DFT results

crystal	case	lab value	method	remark	result
N₂O on the 0.25 ML hcp-O (2×2) precovered Ru(0001) surface	coverage 0.99 per nm², reacted: split into N2 (on Ru) and O (on Ru), 1 N-O bond opened	-	vdW-DF2	not checked against measurements; other products may be lower	reactive adsorption energy from the gas (negative if exothermic) -3.45 eV
hydroxylated α-Al₂O₃(0001) surface (15.3 bridging OH nm⁻²)	reaction O-H* + O-SiCl3* → (O)2SiCl2* + HCl (later ligand exchange; following O-H* + SiCl4 → O-SiCl3* + HCl; the grafted Si is bonded to one O of the surface), 1.37 nm² simulation cell	-	transition-state theory on HSE06-D3(BJ)//r2SCAN+rVV10	r2SCAN+rVV10 missed its lab check on barriers; the products lie above the transition state	log10 of the rate constant of crossing the barrier in s⁻¹ (100 °C) 5.4; log10 of the rate constant of crossing the barrier in s⁻¹ (200 °C) 6.8; log10 of the rate constant of crossing the barrier in s⁻¹ (300 °C) 7.6; log10 of the rate constant of crossing the barrier in s⁻¹ (400 °C) 8.3
gaseous SiF3(OPh)	name: trifluoro(phenoxy)silane	-	ωB97X-D3(BJ)	-	zero-point energy 2.892 eV
elementary step SiBr₂CH₃* → SiBrCH₃* + Br* on the Si-terminated (210) surface of HfSi (cell with b < c < a)	-	-	RPBE//rev-vdW-DF2	not checked against measurements	reaction energy (each species adsorbed separately) -0.32 eV
loss of one CH₃CH(CH₂)CH₃ ligand from Al(CH₃CH(CH₂)CH₃)2(Cp)* to give Al(CH₃CH(CH₂)CH₃)(Cp)* and CH₃CH(CH₂)CH₃* on the Al/Co termination of CoAl(110)	-	-	harmonic transition-state theory on r2SCAN+rVV10//rev-vdW-DF2	the same calculation in rev-vdW-DF2 missed its lab check on barriers; the program warned about an electronic state; the slab's lower magnetic state isn't used	log10 of the backward rate constant in s⁻¹ (300 °C, per site at unit coverages) 2.9
gaseous CO(OH)2⁺	doublet, cation of: carbonic acid	-	ωB97X-D3(BJ)	-	shortest C-O bond length 1.268 Å; longest C-O bond length 1.290 Å; O-H bond length 0.978 Å
excess Al atom in non-crystalline HfSiO₄	q = +3, ensemble mean over amorphous models, lowest-energy site in each	-	DFT-r2SCAN	this method missed its lab check; a learned potential made the glass	distance from Al to its nearest atom 1.77 Å
AlSb	B_Al	-	DFT-HSE06	-	only stable charge 0.00 e
gas-phase dissociative electron attachment e⁻ + Ru(C6H6)(C4H6) → Ru(C6H6)⁻ + 1,3-C4H6	ligand: butadiene	-	ωB97M-V//ωB97X-D3(BJ)	not checked against measurements	thermochemical threshold energy at 0 K 3.10 eV
β-Si₃N₄	Siᵢ, spin-polarized, total moment 0 μB at charge state 0 and 1 μB at charge state -1	-	DD-r2SCAN	the spin is unsure; a lower electronic state was found; one vibration describes it poorly; from an extrapolated curve; such barriers missed their lab check, and real ones can be far lower	classical capture barrier from the configuration-coordinate curves (electron capture at charge 0) 0.18 eV
Ge	Cu_Ge, spin-polarized, total moment 1 μB at charge state 0 and 2 μB at charge state -1	Ge (Fd-3m): defect level above the valence band = 0.33 eV (for Cu, acceptor), defect level below the conduction band = 0.26 eV (for Cu, acceptor)	DFT-r2SCAN	the spin is unsure; depends on the cell's size; this method missed its lab check	transition level above valence band (0/-1) 0.10 eV; transition level below conduction band (0/-1) 0.34 eV
a free-standing (100) film of 6 cation layers cut from antipolar orthorhombic (Pbca) Hf0.5Zr0.5O2	indexed on a 10.0 × 5.2 × 5.1 Å cell, Hf and Zr in alternate planes, with 2 H2O taken up on each face per 27 Å² cell	-	r2SCAN+rVV10	not checked against measurements; sensitive to the arrangement of H; the k-mesh can miss a band edge	electron affinity (from the bulk band edge, mean of both faces) 2.87 eV
Mo	gold–vacancy pair moving on the molybdenum sublattice, path: the lowest for long-range travel	-	RPBE	the same calculation in PBEsol missed its lab check	lowest principal value of the saddle's elastic dipole less the ground state's orientation average (positive if it expands the crystal) -2.5 eV; middle principal value of the saddle's elastic dipole less the ground state's orientation average (positive if it expands the crystal) 1.3 eV; highest principal value of the saddle's elastic dipole less the ground state's orientation average (positive if it expands the crystal) 4.1 eV
Si	B_Si–Ga_Si pair, charge -1, spin 1/2, about C3v symmetry, nucleus: Si with 3 Si at 2.34 to 2.37 Å and 1 Ga at 2.43 Å, 3.96 Å from the atom with the most spin, mean of 3 alike	-	DFT-HSE06	probably depends on the cell's size; the isotropic part lacks core polarization	isotropic ²⁹Si hyperfine coupling a -2.15 MHz; axial ²⁹Si hyperfine coupling b (A∥ = a + 2b) -2.87 MHz
amorphous InGaZnO4	Ga atom (bonded to 4 O; 3.73 Å from the defect) at an O vacancy holding one H (charge -1; as H on metal; the missing O was bonded to 2 In and 1 Ga; nearest metals In at 1.9 Å, In at 2.5 Å, Ga at 3.1 Å, Ga at 3.7 Å and Ga at 3.8 Å)	-	LAK on r2SCAN geometries	such values missed their lab check; a learned potential made the glass; it may ionize in a larger cell; metals trap two of the electrons, and in HSE06 such forms are almost never as stable as charge +1	quadrupole coupling C_Q of ⁷¹Ga -13.2 MHz
the gas-phase dissociation CoMe(CO)⁺ → CoMe⁺ + CO	-	-	ωB97M-V//ωB97X-D3(BJ)	not checked against measurements	dissociation energy at 0 K 1.09 eV
the reaction H2* + F* → HF* + H* on Ru/Si-terminated CsCl-type RuSi(110)	-	-	optB88-vdW//rev-vdW-DF2	the same calculation in rev-vdW-DF2 missed its lab check	activation barrier from the separately adsorbed reactants 1.06 eV
gaseous WF6(PMe3)	name: hexafluoro(trimethylphosphine)tungsten	-	ωB97X-D3(BJ)	-	largest F-W-P angle 144 degrees
amorphous SiO₂ with 4.1 OH/nm²	reaction O-H* + O-Mo(NtBu)2(NMe2)* → (O)2Mo(NtBu)2* + HNMe2 (later ligand exchange; following O-H* + Mo(NtBu)2(NMe2)2 → O-Mo(NtBu)2(NMe2)* + HNMe2; the grafted Mo is bonded to one O of the surface), 1.45 nm² simulation cell	-	rev-vdW-DF2//r2SCAN+rVV10	not checked against measurements; may be largely strain; one patch of a glass that a learned potential made	reaction energy (to the separated products) 0.70 eV; reaction energy (to the adsorbed products, before desorption) 0.04 eV; desorption energy of the gaseous product 0.65 eV
α-AlF₃(01-12) with one extra AlF₃ formula unit	reaction Al(Me2amd)3* → Al(Me2amd)3(g) (Me2amd = N,N'-dimethylacetamidinate) at the added Al atom (originally bonded to 5 F), in-plane supercell area: 1.92 nm2	-	HSE06-D3(BJ)//r2SCAN+rVV10	not checked against measurements; a state may be metastable	desorption energy of the etch product 3.08 eV
free-standing (-101) slab of monoclinic (P21/c) ZrO₂ with 8 cation layers	bare surfaces	-	r2SCAN+rVV10	not checked against measurements	mean bond length of O bound to 2 cations (at the surface) 2.01 Å; mean Bader charge of O bound to 2 cations (at the surface) -1.29 e; mean bond length of O bound to 3 cations (at the surface) 2.11 Å; mean Bader charge of O bound to 3 cations (at the surface) -1.31 e
gaseous WCl5(NH2)	name: amidopentachlorotungsten	-	r2SCAN-D4//ωB97X-D3(BJ)	not checked against measurements	vertical ionization energy 9.78 eV; adiabatic ionization energy 9.20 eV; vertical electron affinity 3.21 eV; adiabatic electron affinity 3.50 eV; anion vertical detachment energy 3.60 eV
free-standing (-111) slab of monoclinic (P21/c) HfO₂ with 6 cation layers	bare, doped with 1 Al for Hf and 1 interstitial H per 44 Å² cell, dopants in the outermost cation layer	-	LDA on r2SCAN+rVV10 geometries	not checked against measurements	solution energy (taking up corundum and H2O and giving off monoclinic HfO2) -0.268 eV per Al; change on doping in the vacuum-level step (face near the dopants minus far face) -0.31 eV
adsorbate-free Co(0001)	surface Co atom (bonded to 9 Co, and to Mo of the adsorbate; 0.1 Å below the adsorbate-free surface's top heavy atom) beside the adsorbed product of the step MoO2Cl2 → MoOCl2* + O*, θ = 1.19 nm⁻²	-	RPBE ΔSCF on r2SCAN+rVV10 geometries	its lab check passed, but had no case like this; its calibration, in a metal, may not carry over; the product may have lower forms; about the mean of a spin-split line	core-level Co 2p3/2 binding energy (from the Fermi level, calibrated to one measured line) 778.63 eV